DFT results

U$_{3}$Fe$_{2}$NiAl$_{3}$ (No. 189) by PBEsol (remark: doubtful) -> lattice constant a 6.544 angstrom, c 3.897 angstrom
PbCd$_{4}$SeTe$_{4}$ (No. 69) by PBEsol -> lattice constant a 6.012 angstrom, cell parameter along the b axis 6.013 angstrom, c 30.17 angstrom, D$_{calc}$ 7.591 g/cm³, mean nearest-neighbour (NN) spacing 2.954 angstrom, Pb–neighbour distance averaged over the 6 closest atoms 3.045 angstrom
galena (PbS) (Fm-3m), Ir substituting for Pb, 12.5% Ir by r2SCAN+rVV10 -> lattice constant a 5.831 angstrom, mean dopant–neighbour distance over the 6 closest atoms 2.539 angstrom, ΔV/V (per-atom volumes) -5.689 %
HfIrCu4 (F-43m), Pd substituting for Ir, 1 in 4 by r²SCAN -> lattice constant a 6.803 angstrom, mean dopant–neighbour distance over the 16 closest atoms 2.862 angstrom, ΔV/V (per-atom volumes) 0.494 %